DFT results

Ω-MoU<sub>2</sub> was studied in r2SCAN+rVV10, where its net moment equals 0.00 μB/atom. Within HSE06, of the electrons alone, at long wavelengths, Nb<sub>2</sub>Ta<sub>2</sub>AgLi<sub>3</sub>O<sub>12</sub> in Pn-3 is found to have a birefringence of 0.000 and a refractive index of 2.259. Bi2O3 in C2/c was studied in r2SCANh, where its calculated least direct gap equals 3.91 eV and its density equals 9.43 g/cm³. When Bi2O3 (α (bismite), P21/c) is measured, the density is 9.371 g/cm³ (298 K, X-ray density). When Bi2O3 (β, tetragonal, P-421c) is measured, the band gap is 2.58 eV. Within DFT-r2SCAN, SmNiZn2 in Cmcm is found to have a density of 8.19 g/cm³, an energy above competing phases of -9 meV/atom and a states at Fermi level of 0.45 per eV per atom.